Calculated properties

| Compound | Case | Functional | Remark | Result |
|---|---|---|---|---|
| reaction Cu(dmap)2* → Cu(CH3N(CH3)CH2CH(CH2)O)(dmap)* + H* on Al-terminated θ-CuAl2(001) | dmap: 1-dimethylamino-2-propoxide | harmonic transition-state theory on RPBE//rev-vdW-DF2 | - | log10 of the forward rate constant in s⁻¹ (200 °C) -4.8; log10 of the forward rate constant in s⁻¹ (300 °C) -1.7; log10 of the forward rate constant in s⁻¹ (400 °C) 0.4; log10 of the reaction probability per collision from the gas (300 °C) 0.0 |
| elementary step SiF2CH3* + * → CH3* + SiF2* on Mo(110) | - | harmonic transition-state theory on RPBE//rev-vdW-DF2 | - | log10 of the forward rate constant in s⁻¹ (200 °C) 4.6; log10 of the forward rate constant in s⁻¹ (300 °C) 5.9; log10 of the forward rate constant in s⁻¹ (400 °C) 6.9; log10 of the backward rate constant in s⁻¹ (300 °C, per site at unit coverages) 6.0 |
| reaction cyclo[CH(SiH3)CHCHCHCH]* → cyclo[CH(SiH2)CHCHCHCH]* + H* on Si-terminated C49-TiSi2(021) (axes a < c < b) | - | harmonic transition-state theory on RPBE//rev-vdW-DF2 | - | log10 of the forward rate constant in s⁻¹ (200 °C) 9.8; log10 of the forward rate constant in s⁻¹ (300 °C) 10.5; log10 of the forward rate constant in s⁻¹ (400 °C) 11.0; log10 of the backward rate constant in s⁻¹ (300 °C, per site at unit coverages) 9.3; log10 of the reaction probability per collision from the gas (300 °C) -9.1 |
| the reaction CH3CH(CH3)N* → CH3C(CH3)N* + H* on Si-terminated CoSi2(111) | - | harmonic transition-state theory on RPBE//rev-vdW-DF2 | - | log10 of the forward rate constant in s⁻¹ (200 °C) 7.8; log10 of the forward rate constant in s⁻¹ (300 °C) 8.7; log10 of the forward rate constant in s⁻¹ (400 °C) 9.3; log10 of the backward rate constant in s⁻¹ (300 °C, per site at unit coverages) 1.7 |
| CH3CH(CH2)CH3 group transfer from adsorbed Al(CH3CH(CH2)CH3)I2 to the Al-terminated Al3Ta(110) surface leaving adsorbed AlI2 | - | harmonic transition-state theory on r2SCAN+rVV10//rev-vdW-DF2 | the same calculation in rev-vdW-DF2 missed its lab check on barriers; no saddle was found on the path | log10 of the forward rate constant in s⁻¹ (200 °C) 8.1; log10 of the forward rate constant in s⁻¹ (300 °C) 9.2; log10 of the forward rate constant in s⁻¹ (400 °C) 9.9; log10 of the backward rate constant in s⁻¹ (300 °C, per site at unit coverages) 13.1; log10 of the reaction probability per collision from the gas (300 °C) 0.0 |
| reaction Ru(Me-amd)2(CO)* → Ru(Me-amd)2* + CO* on Ru(0001) | Me-amd: N,N'-dimethylacetamidinate | harmonic transition-state theory on r2SCAN+rVV10//rev-vdW-DF2 | the same calculation in rev-vdW-DF2 missed its lab check on barriers; an earlier saddle may be higher | log10 of the forward rate constant in s⁻¹ (200 °C) 10.0; log10 of the forward rate constant in s⁻¹ (300 °C) 10.8; log10 of the forward rate constant in s⁻¹ (400 °C) 11.4; log10 of the backward rate constant in s⁻¹ (300 °C, per site at unit coverages) 8.7 |
| elementary step MoO2Cl2* + SiH3* → MoO2Cl* + SiH3Cl* on Si-terminated tetragonal MoSi2(112) | - | harmonic transition-state theory on r2SCAN+rVV10//rev-vdW-DF2 | the same calculation in rev-vdW-DF2 missed its lab check on barriers; only an estimate, as no saddle converged | log10 of the forward rate constant in s⁻¹ (200 °C, per site at unit coverages) -24.2; log10 of the forward rate constant in s⁻¹ (300 °C, per site at unit coverages) -17.6; log10 of the forward rate constant in s⁻¹ (400 °C, per site at unit coverages) -13.0 |
| breakdown of CHNCH2CH2N already adsorbed on Al/Ni-terminated NiAl(110) into NCH2CH2N* and CH* | - | harmonic transition-state theory on RPBE//rev-vdW-DF2 | - | log10 of the forward rate constant in s⁻¹ (200 °C) 2.3; log10 of the forward rate constant in s⁻¹ (300 °C) 4.3; log10 of the forward rate constant in s⁻¹ (400 °C) 5.6; log10 of the backward rate constant in s⁻¹ (300 °C, per site at unit coverages) 2.1 |
| surface reaction CCHCHCHCCH2CH2CHO_ads → CCHCHCHCCH2CH2CO_ads + H_ads on single-crystal Rh(111) | - | harmonic transition-state theory on RPBE//rev-vdW-DF2 | - | log10 of the forward rate constant in s⁻¹ (200 °C) 13.0; log10 of the forward rate constant in s⁻¹ (300 °C) 13.1; log10 of the forward rate constant in s⁻¹ (400 °C) 13.1; log10 of the backward rate constant in s⁻¹ (300 °C, per site at unit coverages) 5.2 |
| conversion of surface-bound cyclo[CH(O)CHCHCHCHCHCHCH] to cyclo[C(O)CHCHCHCHCHCHCH] by O adatoms, with OH* as co-product, on Cu(111) | - | harmonic transition-state theory on optB88-vdW//rev-vdW-DF2 | the same calculation in rev-vdW-DF2 missed its lab check on barriers | log10 of the forward rate constant in s⁻¹ (200 °C, per site at unit coverages) 5.1; log10 of the forward rate constant in s⁻¹ (300 °C, per site at unit coverages) 6.6; log10 of the forward rate constant in s⁻¹ (400 °C, per site at unit coverages) 7.7; log10 of the backward rate constant in s⁻¹ (300 °C, per site at unit coverages) -3.3 |
| reaction NiCl2* + SiH3* → NiCl* + SiH3Cl* on the Si-terminated NiSi2(111) surface | - | harmonic transition-state theory on r2SCAN+rVV10//rev-vdW-DF2 | the same calculation in rev-vdW-DF2 missed its lab check on barriers; the saddle is only one stage's, and another may be higher; DFT didn't follow the whole path | log10 of the forward rate constant in s⁻¹ (200 °C, per site at unit coverages) 2.9; log10 of the forward rate constant in s⁻¹ (300 °C, per site at unit coverages) 4.5; log10 of the forward rate constant in s⁻¹ (400 °C, per site at unit coverages) 5.6; log10 of the backward rate constant in s⁻¹ (300 °C, per site at unit coverages) 4.1 |
| *SiH2I → *SiH2 + *I on TaSi2(10-12) (Si-terminated) | - | harmonic transition-state theory on r2SCAN+rVV10//rev-vdW-DF2 | the same calculation in rev-vdW-DF2 missed its lab check on barriers | log10 of the forward rate constant in s⁻¹ (200 °C) 9.9; log10 of the forward rate constant in s⁻¹ (300 °C) 10.4; log10 of the forward rate constant in s⁻¹ (400 °C) 10.7 |
| *COOH → *CO2 + *H on Al3Ti(110) (Al-terminated) | - | harmonic transition-state theory on r2SCAN+rVV10//rev-vdW-DF2 | the same calculation in rev-vdW-DF2 missed its lab check on barriers; further bonds break past the saddle | log10 of the forward rate constant in s⁻¹ (200 °C) 7.4; log10 of the forward rate constant in s⁻¹ (300 °C) 8.3; log10 of the forward rate constant in s⁻¹ (400 °C) 9.0; log10 of the backward rate constant in s⁻¹ (300 °C, per site at unit coverages) 4.5 |
| SiO* + * → O* + Si* on Al-terminated RuAl(100), with * a surface site | - | harmonic transition-state theory on optB88-vdW//rev-vdW-DF2 | the same calculation in rev-vdW-DF2 missed its lab check on barriers | log10 of the forward rate constant in s⁻¹ (200 °C) 3.4; log10 of the forward rate constant in s⁻¹ (300 °C) 5.0; log10 of the forward rate constant in s⁻¹ (400 °C) 6.2; log10 of the backward rate constant in s⁻¹ (300 °C, per site at unit coverages) 5.5; log10 of the reaction probability per collision from the gas (300 °C) 0.0 |
| surface step cyclo[C(CH2CH3)(SiCl)CHCHCHCH]* → cyclo[C(CH2CH3)(Si)CHCHCHCH]* + Cl* on the Ru/Si-terminated CsCl-type RuSi(110) surface | - | harmonic transition-state theory on r2SCAN+rVV10//rev-vdW-DF2 | the same calculation in rev-vdW-DF2 missed its lab check on barriers | log10 of the forward rate constant in s⁻¹ (200 °C) 1.7; log10 of the forward rate constant in s⁻¹ (300 °C) 3.6; log10 of the forward rate constant in s⁻¹ (400 °C) 5.0; log10 of the backward rate constant in s⁻¹ (300 °C, per site at unit coverages) 9.7 |
| Ta(NH)F2* → TaF2* + NH* on TaN(10-11) (ε phase, N-term.) | - | harmonic transition-state theory on RPBE//rev-vdW-DF2 | the saddle has no imaginary mode on a rigid slab | log10 of the forward rate constant in s⁻¹ (200 °C) 4.6; log10 of the forward rate constant in s⁻¹ (300 °C) 6.0; log10 of the forward rate constant in s⁻¹ (400 °C) 7.0; log10 of the backward rate constant in s⁻¹ (300 °C, per site at unit coverages) 7.5 |
| *CH3OH → *CH2OH + *H on t-WSi2(112) (tetragonal phase, Si-terminated) | - | harmonic transition-state theory on r2SCAN+rVV10//rev-vdW-DF2 | the same calculation in rev-vdW-DF2 missed its lab check on barriers | log10 of the forward rate constant in s⁻¹ (200 °C) -3.1; log10 of the forward rate constant in s⁻¹ (300 °C) -0.3; log10 of the forward rate constant in s⁻¹ (400 °C) 1.7; log10 of the backward rate constant in s⁻¹ (300 °C, per site at unit coverages) -5.2; log10 of the reaction probability per collision from the gas (300 °C) -9.4 |
| SiH2F2(ads) → SiHF2(ads) + H(ads) on NiSi(111) with mixed Ni/Si termination | - | harmonic transition-state theory on r2SCAN+rVV10//rev-vdW-DF2 | the same calculation in rev-vdW-DF2 missed its lab check on barriers | log10 of the forward rate constant in s⁻¹ (200 °C) 10.1; log10 of the forward rate constant in s⁻¹ (300 °C) 10.3; log10 of the forward rate constant in s⁻¹ (400 °C) 10.5; log10 of the backward rate constant in s⁻¹ (300 °C, per site at unit coverages) -0.6; log10 of the reaction probability per collision from the gas (300 °C) -2.4 |
| Ti(NH)F4(ads) → Ti(NH)F3(ads) + F(ads) on TiN(100) with mixed N/Ti termination | - | harmonic transition-state theory on RPBE//rev-vdW-DF2 | - | log10 of the forward rate constant in s⁻¹ (200 °C) 0.8; log10 of the forward rate constant in s⁻¹ (300 °C) 3.0; log10 of the forward rate constant in s⁻¹ (400 °C) 4.4; log10 of the backward rate constant in s⁻¹ (300 °C, per site at unit coverages) 3.5 |
| the reaction COH* → CO* + H* on Ni(111) | - | harmonic transition-state theory on RPBE//rev-vdW-DF2 | - | log10 of the forward rate constant in s⁻¹ (200 °C) 3.1; log10 of the forward rate constant in s⁻¹ (300 °C) 4.8; log10 of the forward rate constant in s⁻¹ (400 °C) 6.0; log10 of the backward rate constant in s⁻¹ (300 °C, per site at unit coverages) -4.7 |
| the reaction RhI* → Rh* + I* on Si-terminated MnP-type RhSi(011) (axes b < a < c) | - | harmonic transition-state theory on RPBE//rev-vdW-DF2 | - | log10 of the forward rate constant in s⁻¹ (200 °C) 6.6; log10 of the forward rate constant in s⁻¹ (300 °C) 7.8; log10 of the forward rate constant in s⁻¹ (400 °C) 8.7; log10 of the backward rate constant in s⁻¹ (300 °C, per site at unit coverages) 13.1 |
| the reaction PH* → H* + P* on Al/Co-terminated CoAl(110) | - | harmonic transition-state theory on rev-vdW-DF2 | this method missed its lab check on barriers; the saddle is mainly another motion than the bond's breaking | log10 of the forward rate constant in s⁻¹ (200 °C) 8.9; log10 of the forward rate constant in s⁻¹ (300 °C) 9.7; log10 of the forward rate constant in s⁻¹ (400 °C) 10.2; log10 of the backward rate constant in s⁻¹ (300 °C, per site at unit coverages) 3.2 |
| surface reaction CHNH2_ads → CNH2_ads + H_ads on single-crystal Co(0001) | - | harmonic transition-state theory on rev-vdW-DF2 | this method missed its lab check on barriers; the program warned about an electronic state | log10 of the forward rate constant in s⁻¹ (200 °C) 13.0; log10 of the forward rate constant in s⁻¹ (300 °C) 13.1; log10 of the forward rate constant in s⁻¹ (400 °C) 13.1; log10 of the backward rate constant in s⁻¹ (300 °C, per site at unit coverages) 6.0 |
| the reaction Ir(CH2CHCH2)3* + O* → Ir(CH2CHCH2)2(CH2CHCH)* + OH* on Ir(111) | - | harmonic transition-state theory on optB88-vdW//rev-vdW-DF2 | the same calculation in rev-vdW-DF2 missed its lab check on barriers | log10 of the forward rate constant in s⁻¹ (200 °C, per site at unit coverages) 4.4; log10 of the forward rate constant in s⁻¹ (300 °C, per site at unit coverages) 5.9; log10 of the forward rate constant in s⁻¹ (400 °C, per site at unit coverages) 7.0; log10 of the backward rate constant in s⁻¹ (300 °C, per site at unit coverages) -12.7 |
| the reaction Ir(acac)3* → Ir(CH3C(O)CHC(CH2)O)(acac)2* + H* on Al/Ir-terminated IrAl(110) | acac: acetylacetonate | harmonic transition-state theory on RPBE//rev-vdW-DF2 | the reactant is unbound in this method, so this means little | log10 of the forward rate constant in s⁻¹ (200 °C) 9.6; log10 of the forward rate constant in s⁻¹ (300 °C) 9.9; log10 of the forward rate constant in s⁻¹ (400 °C) 10.0 |
| the reaction TiCl4* + H* → TiCl3* + HCl* on Al-terminated γ-TiAl(110) | - | harmonic transition-state theory on r2SCAN+rVV10//rev-vdW-DF2 | the same calculation in rev-vdW-DF2 missed its lab check on barriers; the energy of spin polarization is rev-vdW-DF2's; the slab's lower magnetic state isn't used | log10 of the forward rate constant in s⁻¹ (200 °C, per site at unit coverages) -11.2; log10 of the forward rate constant in s⁻¹ (300 °C, per site at unit coverages) -6.7; log10 of the forward rate constant in s⁻¹ (400 °C, per site at unit coverages) -3.5; log10 of the backward rate constant in s⁻¹ (300 °C, per site at unit coverages) 11.1 |
| the reaction C2H6* → 2 CH3* on Mo/N-terminated β-Mo2N(001) | - | harmonic transition-state theory on RPBE//rev-vdW-DF2 | the reactant is unbound in this method, so this means little | log10 of the forward rate constant in s⁻¹ (200 °C) -14.6; log10 of the forward rate constant in s⁻¹ (300 °C) -9.9; log10 of the forward rate constant in s⁻¹ (400 °C) -6.7 |
| surface reaction SiH2I2* → SiH2I* + I* on the Si-terminated IrSi(011) surface (axes b < a < c) | - | harmonic transition-state theory on rev-vdW-DF2 | this method missed its lab check on barriers; it probably has a faster way to split; the saddle is mainly another motion than the bond's breaking; further bonds break past the saddle | log10 of the forward rate constant in s⁻¹ (200 °C) 10.0; log10 of the forward rate constant in s⁻¹ (300 °C) 10.4; log10 of the forward rate constant in s⁻¹ (400 °C) 10.7; log10 of the backward rate constant in s⁻¹ (300 °C, per site at unit coverages) -5.9; log10 of the reaction probability per collision from the gas (300 °C) -0.3 |